cubic BN, Be–vacancy defect pair (Be_B–Va_N), charge -1, spin 1/2, about Cs symmetry, nucleus: Be with 3 N at 1.67 to 1.70 Å, part of the defect, 2.48 Å from the atom with the most spin by PBEsol on HSE06 geometries => isotropic hyperfine coupling constant for ⁹Be 1.34 MHz, axial component b of the beryllium-9 hyperfine tensor (A∥ = A_iso + 2b) -0.89 MHz, C_Q(⁹Be) 0.78 MHz, spin density integrated over the atom's Voronoi cell 0.039 electrons
amorphous-phase InGaZnO4, O atom (neighbours Ga at 1.85 Å (which has 4 O), In at 2.06 Å (5 O), In at 2.13 Å (6 O)), defect-free, quenched sample 5, 1 eV broadening, energy scale calibrated to ZnO's measured peak by LAK with a full core hole on r2SCAN geometries (remark: such values missed their lab check; a learned potential made the glass) => X-ray absorption onset E_onset at the O K edge (0.25 Mb criterion) 531.92 eV, center of gravity of the O K-edge absorption from 528 to 548 eV 538.49 eV, energy position of peak 1 of 2 in the O K-edge X-ray absorption near-edge structure 533.7 eV, O K-edge XAS peak position (peak 2 of 2) 537.2 eV
α-cristobalite SiO2(101) slab bearing 4.9 single silanols (≡Si-OH) per square nanometer of surface, band of the bend of OH bonded to Si (mixed with the antisymmetric Al-O stretch of OH bonded to Al; the lower in wavenumber of 2 such; one mode per cell) at the reacting site before the step Al-O-H* + Hf(NMe2)4 → Al-O-Hf(NMe2)3* + HNMe2 (earlier: AlMe3 monomer binds at O-H and loses Me as CH4, then H2O replaces the grafted group's Me with OH, releasing CH4 (twice)), 1.6 nm² cell by PBEsol (remark: such values missed their lab check in r2SCAN+rVV10; less sure, as it couples to atoms that were held) => harmonic wavenumber 823 cm⁻¹
Zn2SnO4 (P4122), Mg on Sn's site by HSE06 => d_NN(Mg–O) at q = +2 1.92 Å, off-centre displacement of the Mg atom at charge +2 0.52 Å, d_NN(Mg–O) at q = +1 1.97 Å, off-centre displacement of the Mg atom at charge +1 0.32 Å, d_NN(Mg–O) at q = 0 2.00 Å, off-centre displacement of the Mg atom at charge 0 0.25 Å
bixbyite In2O3 (Ia-3), Ga on In's site next to a vacancy of In, in its lowest form at each charge by HSE06 (remark: not checked against measurements) => change in defect formation energy at -1.5% volumetric strain under hydrostatic deformation, charge state -1, Fermi level at the VBM -137 meV, formation energy relative to the unstrained crystal at -2% biaxial strain in the (001) plane, most stable orientation, defect charge -1, Fermi energy at the valence band edge -431 meV, formation energy relative to the unstrained crystal at +2% biaxial strain in the (001) plane, most stable orientation, defect charge -1, Fermi energy at the valence band edge -29 meV, change in defect formation energy at -1% strain under uniaxial stress along [110] for charge state -1, most favorable orientation, Fermi level at the VBM -119 meV, change in defect formation energy at +1% strain under uniaxial stress along [110] for charge state -1, most favorable orientation, Fermi level at the VBM -8 meV
Zr(NEtMe)4 adsorbed on bare Si0.5Ge0.5(100), with buckled dimers (p(2×2)), coverage 0.41 per nm², intact by r2SCAN+rVV10 (remark: partly dissociated, with a bond stretched by over 18%; one random arrangement of the alloy) => q_ads (Bader, net) -0.32 e, ΔE_vac on adsorption -0.97 eV
SiO2 (amorphous, Si:OH = 6:1, model formula Si36O75H6), reaction Si-OH + CH3OH → Si-OCH3 + H2O of one molecule with one Si-OH bond, at one 1.61 Å bond picked for a low transition state, with the attacked Si bonded to 4 O, and the leaving O to 1 H and 1 Si at an angle of 121° to the bond, before the molecule comes by r2SCAN+rVV10 (remark: the glass is a bond-switching model) => Bader atomic charge Q of the attacked silicon centre 3.25 e, Bader effective charge of the departing O atom -1.47 e
the gas-phase dissociative ionization e⁻ + TeCl(NMe2) → TeCl + NMe2⁺ (rearranged) + 2 e⁻ by PBE0-D3(BJ)//ωB97X-D3(BJ) (remark: not checked against measurements) => thermochemical threshold at 0 K 7.79 eV
first intermediate in the aqueous cleavage of the Si-N bond of SiCl(OH)2-NHSiH3 (a cluster model of nitride with leftover Cl) by water (helped by NH3), 3 further explicit waters, etchant at 1 mol/L, associative path; at this point: adduct by B3LYP-D4/C-PCM => Si–N distance to the leaving group 1.717 Å
cubic Mo (Im-3m, No. 229), interstitial carbon paired with off-centre substitutional fluorine on the molybdenum site, 108-site supercell, 3.02 Å apart, sharing 2 host neighbours, C beside 6 Mo, F beside 5 Mo by r2SCAN => displacement of F from the ideal lattice site 1.10 Å
the aqueous oxidation of the Si-H bond of Si(OSiH3)(SiH3)2-H (a cluster model of silicon's native oxide) by H2O2 with HF, 3 further explicit waters, etchant at 1 mol/L, its parts already together, multistep oxidation by ωB97M-V/SMD//B3LYP-D4 (remark: this method missed its lab check) => in vacuo electronic energy contribution to the free energy of activation at 25 °C 66.9 kJ/mol, implicit solvation term in ΔG‡ (25 °C) 4.5 kJ/mol, zero-point vibrational energy (ZPVE) contribution to the Gibbs energy of activation at 25 °C -9.0 kJ/mol, thermal contribution to the activation enthalpy (excluding zero-point energy) at 25 °C -0.4 kJ/mol, entropic contribution (−TΔS‡) to the Gibbs free energy of activation at 25 °C 53.1 kJ/mol
aminated m-HfO2(001) (3.8 μ-NH2 nm⁻², 3.8 μ-OH nm⁻²), F atom (bonded to 2 Hf of the surface) of reacted hexafluorobutadiene (split into C4F5 (on O) and F (on Hf)), coverage 0.95 per nm² by PBEsol ΔSCF on r2SCAN+rVV10 geometries (remark: not checked against measurements; the surface is metastable, as it has a lower form; other products may be lower) => F 1s chemical shift referenced to F bonded to C in gas-phase C4F6 (F–C 1.35 Å) -4.30 eV
monoclinic ZrO2 (P2_1/c, No. 14), Zr-site Pt, charge +2, spin 1, about C1 symmetry, nucleus: O with 3 Zr at 2.05 to 2.20 Å, 2.76 Å from the atom with the most spin by PBEsol on HSE06 geometries (remark: a lower, rearranged state exists; the sign means little, as η is near 1) => nuclear quadrupole coupling constant of ¹⁷O 0.89 MHz
amorphous In-Zn oxide (In:Zn = 1:5), O atom (of a hydroxyl; neighbours Zn at 1.99 Å (which has 4 O), Zn at 2.15 Å (4 O), Zn at 2.18 Å (5 O); H at 0.997 Å; 1.0 Å from the defect) at interstitial H (charge +1; as a hydroxyl; nearest metals Zn at 2.2 Å, Zn at 2.4 Å, Zn at 2.6 Å, Zn at 2.7 Å and In at 2.8 Å) by LAK ΔSCF on r2SCAN geometries (remark: a learned potential made the glass; without the cell's charged background, about 0.2 eV higher per unit of positive charge) => ΔE_B(O 1s) with respect to the pristine-film O average 1.45 eV
cubic GaAs, B–Ga defect pair (B_Ga–Ga_As), in its lowest form at each charge by HSE06 (remark: the spin is unsure; it may have changed its form) => charge transition level ε(0/-1) relative to the VBM at -2% biaxial strain in the (001) plane, most favorable defect orientation 0.525 eV
aqueous In(OH)F(H2O)-OIn(OH)2(H2O) + HF2⁻ reaction (In–O cleavage, In2O3 cluster model), 3 further explicit waters, etchant at 1 mol/L, an alternative to the lowest path found, a path on which the metal first binds the new group by PBE0-D3(BJ)/SMD//B3LYP-D4 (remark: this method missed its lab check; the metal has fewer neighbors than in many solids, so may react far more easily than its film; the metal may hold too few waters; ωB97M-V's barriers on metals are below measured ones; forms with a further bridge, which can be much lower, were left out) => ΔG‡(25 °C, largest rise from reactants or any earlier minimum) 46.6 kJ/mol
intermediate in the aqueous cleavage of the Si-C bond of SiF3-C2H5 (a cluster model of a low-k film, as made or after a plasma) by HF, 3 further explicit waters, etchant at 1 mol/L, associative path; at this point: adduct by ωB97M-V/SMD//B3LYP-D4 => Si(central)–C(leaving) Wiberg index 0.77, intrinsic atomic orbital (IAO) charge on the Si center 1.95 e, charge of the departing C atom in the intrinsic atomic orbital basis -0.74 e
Cd–Se bond oxidation in Cd(OH)(H2O)2-SeH (CdSe cluster model) by aqueous Br2, 3 further explicit waters, etchant at 1 mol/L, multistep oxidation by ωB97M-V/C-PCM//B3LYP-D4 (remark: this method missed its lab check; rough, as its top isn't a saddle; the metal has fewer neighbors than in many solids, so may react far more easily than its film; the metal may hold too few waters; ωB97M-V's barriers on metals are below measured ones) => ΔG‡(25 °C, largest rise from reactants or any earlier minimum) 9.8 kJ/mol, lg(k/s⁻¹) per bond from Eyring theory at 25 °C and c(etchant) = 1 mol/L 11.1
amorphous In-Ga oxide (In:Ga = 1:2), Ga atom (bonded to 4 O; 3.34 Å from the defect) at an O vacancy (charge 0; the missing O was bonded to 2 In and 1 Ga; nearest metals Ga at 1.4 Å, In at 2.1 Å, In at 2.5 Å, Ga at 2.9 Å and Ga at 3.3 Å) by r2SCAN (remark: such values missed their lab check; a learned potential made the glass) => ⁷¹Ga NMR quadrupolar coupling parameter C_Q 22.5 MHz, quadrupolar asymmetry parameter η_Q 0.69
interstitial O atom close to the interface between SiO2 and 4H-SiC(1-100), 0.0 Å into the 4H-SiC from interface 2, bonded to 1 C + 1 Si at charge +1, bonded to 2 Si at charge -2, Fermi level at the VBM of 4H-SiC, against O2 molecules by HISS (remark: one site in one model; the defect moves or rebonds away from this site; not checked against measurements) => formation energy for a defect charge of -2 5.40 eV
cerium-alloyed ZrO2 in the tetragonal P42/nmc structure with the solute occupying 12.5% of cation positions and filling one by one the adjacent cation layers stacked along the a axis of the polar cell, stress-free, Zr28Ce4O64 cell by r2SCAN+rVV10 => mean bond length around Zr 2.165 Å
reaction Co(tmeda)Cl2* → Co(CH3N(CH3)CH2CHN(CH3)CH3)Cl2* + H* on Si-terminated CoSi2(111) precovered with 8.1 Cl per nm², 1.49 nm² cell, tmeda: tetramethylethylenediamine by harmonic transition-state theory on optB88-vdW//rev-vdW-DF2 (remark: the same calculation in rev-vdW-DF2 missed its lab check on clean surfaces' barriers; the barrier may be far too high, as the path may not begin at the reactant's lowest pose; the surface itself rearranges; may be too fast, as any rise to the separated fragments isn't counted) => log10(reaction probability per collision from the gas) at 300 °C, site blocking by the layer ignored -15.4
dimerized Si(100)-(2×1) with one terminal Si-F bond per dimer atom, etch step (*Si)2(*SiF)Si• + SF4(g) → (*Si)2(*SiF)SiF + SF3(g) (the dangling bond taking F from SF4), 1.18 nm² cell by rev-vdW-DF2//r2SCAN+rVV10 (remark: not checked against measurements; a structure isn't fully relaxed) => energy of reaction for infinitely separated reactants and products -1.62 eV, E_des of the gaseous product 0.13 eV
gaseous Sn(NCO)4, name: tetrakis(isocyanato)tin by binary-encounter-Bethe (BEB) theory on G0W0 levels//ωB97X-D3(BJ) (remark: not checked against measurements) => peak position of the electron-impact ionization cross section 91 eV
reaction Cu(iPr-amd)* + H* → Cu* + HiPr-amd* on Al/Cu-terminated θ-CuAl2(101), HiPr-amd: N,N'-diisopropylacetamidine, iPr-amd: N,N'-diisopropylacetamidinate by rev-vdW-DF2 (remark: this method puts whole depositions too far uphill) => ΔE_r (each adsorbed species calculated separately) 0.39 eV
W-site-doped 2H-WSe2 (P63/mmc) with an atomic ratio Sn/(W + Sn) of 4.17% (6.7×10²⁰ cm⁻³), bulk layered crystal, periodic array of neutral dopants, at the undoped r2SCAN+rVV10 lattice, site symmetry -6m2, no spin-orbit coupling by r2SCAN on r2SCAN+rVV10 geometries (remark: not checked against measurements; another form is close in energy, and other methods may prefer it; one dopant per cell can't show mixed charge states) => number of delocalized host-band carriers per dopant atom 0.00
clean w-ZnO(10-10), reaction MeOH → OMe* + H* (dissociative adsorption), 1.34 nm² cell by r2SCAN+rVV10 => TS distance between the H and O atoms that become bonded 1.21 Å, TS distance between the O and Zn atoms that become bonded 1.96 Å, TS bond length of the H–O bond that is cleaved 1.23 Å, lower bound on the imaginary frequency of the transition state 839 cm⁻¹
O at the Σ17 (530)[001] symmetric tilt boundary in bcc W, one solute atom per 0.88 nm² by RPBE (remark: only its sign in r2SCAN was checked against measurements) => change in ideal work of separation per segregant atom, Rice-Wang thermodynamic model, segregant remaining at its as-fractured site (negative if embrittling) -2.38 eV
Al(CH3)3_ad → Al(CH3)2_ad + CH3_ad on Cl-precovered Al3Ta(110) (Al-term., 8.6 Cl_ad/nm²), 1.4 nm² cell by rev-vdW-DF2 (remark: this method missed its lab check on clean surfaces' barriers; the layer has a lower arrangement that the search missed; the surface itself rearranges; counts from the reactant's rearranged layer; the top may be too high, as its layer is in a higher form than the reactant's; may include a further rebuilding of the surface; any barrier to entering the layer is left out; only an estimate, as no saddle converged) => apparent activation energy relative to the gas-phase reactant 0.29 eV
bare TiN(100) surface, C atom (in C2H5; bonded to 2 H and C, and to Ti of the surface; one of 2 alike) of the adsorbed product of the step ZnEt* → Zn* + Et* (earlier: ZnEt2 dissociates at its bond to Et), coverage 0.86 per nm² by r2SCAN ΔSCF on r2SCAN+rVV10 geometries (remark: its lab check passed, but had no case like this; the product may have lower forms) => C 1s core-level binding energy relative to E_F (calibrated against one experimental peak) 283.32 eV
tetragonal BaTiO3 (P4mm), Rh on Ba's site by DD-RSH-CAM (remark: the perfect host is probably unstable at 0 K; less sure for a partly filled d or f shell) => (3+/2+) CTL above the VBM 0.77 eV, (3+/2+) CTL below the CBM 3.55 eV, (2+/1+) CTL above the VBM 1.12 eV, (2+/1+) CTL below the CBM 3.19 eV, (1+/0) CTL above the VBM 2.19 eV, (1+/0) CTL below the CBM 2.13 eV
amorphous In-Ga-O with In:Ga = 1:1, Ga atom (bonded to 6 O at 1.93 to 2.16 Å), defect-free, quenched sample 5 by LAK on r2SCAN geometries (remark: such values missed their lab check; a learned potential made the glass) => ⁷¹Ga NMR quadrupolar coupling parameter C_Q 13.3 MHz